According to rev-vdW-DF2, the (11-20) surface of SnHgS2 in P-3m1 (5.4 Å film) has an electron affinity of 4.79 eV.
According to DFT-PBEsol, Pb<sub>Al</sub> in tetragonal YSc<sub>2</sub>Al in P4mm, tetragonal (1 in 8) has a substitution energy of -0.03 eV.
According to DFT-PBEsol, monoclinic FrSeO<sub>2</sub>F in P2<sub>1</sub>/m, monoclinic has a bulk modulus of 10 GPa.
According to HISS, orthorhombic HfTi<sub>3</sub>N in Pmn2<sub>1</sub>, orthorhombic has a density of states within about 0.4 eV of the Fermi level of 0.379 states/eV per atom.